Calculated properties

[GW (G0W0@PBE)] ordered Mg0.75Zn0.25O (Pm-3m), -1% biaxial strain in the (001) plane: calculated smallest direct gap = 5.247 eV
[PW91] SnGe2SiO8 (Imm2), -1.5% biaxial strain in the (100) plane: calculated smallest direct gap = 1.837 eV